Computed values

Formula	Space group	Case	Method	Remark	Result
Cu	Fm-3m	kink in the step along [1-10] on the (110) surface, unreconstructed, from the vicinal (10 11 -2) surface with kinks 10.1 Å apart and terraces 9.4 Å wide	LDA on rescaled PBEsol geometries	the same calculation in r2SCAN+rVV10 missed its lab check; not converged with the slab's thickness or the k-mesh	kink energy 180 meV; average distance between independent, thermally generated kinks as estimated at 25 °C 140 nm; average distance between independent, thermally generated kinks as estimated at 200 °C 11 nm; average distance between independent, thermally generated kinks as estimated at 400 °C 3.1 nm
Si(111):Br (1 Br per top Si)	-	etch step (*Si)3SiBr + MeOH(g) → (*Si)3Si(OCH3) + HBr(g) (MeOH replacing Br), 1.15 nm² surface cell	transition-state theory on rev-vdW-DF2//r²SCAN+rVV10	r2SCAN+rVV10 missed its lab check on barriers	log10 of the elementary-step rate per free surface site in s⁻¹ from the gas at p = 1 Torr and T = 25 °C -38.1; log10 of the elementary-step rate per free surface site in s⁻¹ from the gas at p = 1 Torr and T = 250 °C -21.9; log10 of the elementary-step rate per free surface site in s⁻¹ from the gas at p = 1 Torr and T = 600 °C -13.1; log₁₀ of the surface reaction rate constant k (s⁻¹) from the adsorbed state at 25 °C -31.6; log₁₀ of the surface reaction rate constant k (s⁻¹) from the adsorbed state at 250 °C -14.2
regular Zn atom (as a self-trapping site) near the interface of amorphous Al2O3 on amorphous InGaZn4O7	-	4-coordinated site (all O) in amorphous InGaZn4O7, 3.5 Å away from interface 2	HISS	one site in one model; shallow levels aren't counted	stable charge state q for any EF in the a-InGaZn4O7 gap 0.00 e
reactant complex (RC) for the abstraction Al(CH3)3(g) + F(g) → Al(CH2)(CH3)2(g) + HF(g)	-	doublet state	ωB97X-D3(BJ)	-	entropy relative to the separated reactants at 298 K and 1 bar -99.9 J/(mol K); Al–F bond length (additional bond between the reactants) 1.68 Å; Mayer bond order of the extra aluminum–fluorine bond connecting the two reactant fragments 1.03; sum of Hirshfeld charges on the atoms of the first reactant 0.33 e; α minus β electron population on the first reactant's atoms 0.98
amorphous Ga-Zn oxide (Ga:Zn = 1:5)	-	Zn atom (bonded to 4 O at 1.99 to 2.02 Å), defect-free, quenched sample 4	LAK on r²SCAN geometries	such values missed their lab check; a learned potential made the glass	⁶⁷Zn quadrupole coupling C_Q (eQV_zz/h) -8.2 MHz
hydroxylated h-La2O3(0001) slab carrying 10.0 OH groups per nm²	-	band of the O-H stretch of weakly hydrogen-bonded OH bonded to three La (one mode per cell) at the reacting site after the step O-H* + SiMe3(NMe2) → O-SiMe3* + HNMe2, cell area 1.2 nm²	r²SCAN+rVV10	not checked against measurements; one of several forms of this termination; the product may have lower forms	integrated IR absorption intensity per cell, polarised along the surface normal 29 km/mol
bare (100) face of TiN	-	intact adsorbed SiMeCl3, surface coverage 0.86 nm⁻²	r²SCAN on r²SCAN+rVV10 geometries	at best metastable, as a reacted form is lower	electron work function (EWF) with adsorbate 3.40 eV
bare m-WO3(001) surface	-	etch step F2(g) → F (on 1 O) + F (on 1 W) (F2 breaking its F-F bond), 1.08 nm² surface cell	r²SCAN+rVV10	not checked against measurements	binding energy of the reactant on the surface before reaction (negative if bound) -0.32 eV; reaction energy from the separated reactants to the product -1.56 eV
gaseous Zr(OiPr)3	-	name: triisopropoxozirconium	binary-encounter-Bethe (BEB) theory on G0W0 levels//ωB97X-D3(BJ)	not checked against measurements	electron-impact ionisation rate coefficient for Maxwellian electrons at kT = 2 eV 1.8e-15 m³/s; electron-impact ionisation rate coefficient for Maxwellian electrons at kT = 3 eV 9.9e-15 m³/s; electron-impact ionisation rate coefficient for Maxwellian electrons at kT = 5 eV 5.4e-14 m³/s; electron-impact ionisation rate coefficient for Maxwellian electrons at kT = 10 eV 2.6e-13 m³/s
amorphous InGaZnO4 with a surface OH density of 6.9 nm⁻²	-	band of the bend of OH bonded to Ga and W (the highest in wavenumber of 3 such; 2 modes per cell) at the reacting site after the step O-WF5* + H2O → O-WF4(OH)* + HF (earlier: WF6 binds at O-H and loses F as HF), cell area 1.2 nm²	r²SCAN+rVV10	such values missed their lab check in r2SCAN+rVV10; one small patch, and a learned potential made the glass; the product may have lower forms	intensity-weighted ⟨ν̃_harm⟩ 942 1/cm; ν̃_harm with H replaced by ²H 744 1/cm
bare NiSi(010), in the setting Pnma, whose b is the shortest axis	-	surface Ni atom (bonded to H and 4 Si, and to Si of the adsorbate; 0.1 Å above the adsorbate-free surface's top heavy atom) beside intact adsorbed SiH2(NHtBu)2, coverage 0.44 per nm²	RPBE ΔSCF on r²SCAN+rVV10 geometries	its lab check passed, but had no case like this; the thin slab distorts; the surface is metastable, as it has a lower form	ΔEB(Ni 2p3/2) relative to the substrate line -0.22 eV
β-gallium sesquioxide	No. 12	C(O)–Fe(Ga) center, global-minimum configuration found for each charge state	r²SCAN	not checked against measurements	relaxation volume at charge -1, Fermi level at the top of the valence band 7.1 Å^3; relaxation volume in charge state -1 with the Fermi level at the conduction band minimum -0.2 Å^3
O_i near the a-ZrO2/a-Al2O3 interface	-	on the a-ZrO2 side, 5.3 Å from interface 1, bonds to Zr: 3 at charge +2, 3 at charge -2	HSE	one site in one model; the glass itself may hold the carrier; the defect moves or rebonds away from this site; not converged with the cell's size; its depth differs with its charge; this method missed its lab check; includes rebonding	mass-weighted displacement ΔQ between charge states +2 and 0 16.8 amu^½ Å
gaseous AlH(vinyl)	-	name: hydrido(vinyl)aluminium	binary-encounter-Bethe (BEB) theory on Hartree-Fock orbitals with an ωB97M-V threshold	this method missed its lab check	peak total electron-impact ionisation cross-section 9.01 Å²
Cl-covered AlN(10-10) at a coverage of 8.6 Cl atoms/nm², starting from the clean surface	-	0.93 nm² surface cell	r²SCAN+rVV10	a rebuilt layer, which a real surface needn't reach; from a provisional projection	arithmetic mean of the Cl-Al ICOHP over added Cl atoms bonded to 2 Al -4.50 eV; ⟨ICOBI⟩(Cl–Al), added Cl, CN_Al = 2 0.51
rutile TiO2 with 1 In for Ti and 1 interstitial Li in 16 formula units	-	lowest arrangement found, stress-free, space group P1, the ideal rutile cell's axes a ≤ b, single domain at 0 K and fixed strain	DFT-LDA	the same calculation in r2SCAN+rVV10 missed its lab check; the rutile cell can't hold a distortion that may lower it; undoped rutile TiO2 comes out much too soft	εr along c between E = −1 and +1 MV/cm 170; induced polarization at 1 MV/cm in the stiffer direction along the c axis 13.96 μC/cm²; energy-storage density W at E = 1 MV/cm (E ∥ c, stiffer polarity) 6.74 J/cm³; change in c-axis polarization on applying 1 MV/cm along c with the softer polarity 16.00 μC/cm²; c-axis energy storage density (ESD) at 1 MV/cm for the softer polarity 8.05 J/cm³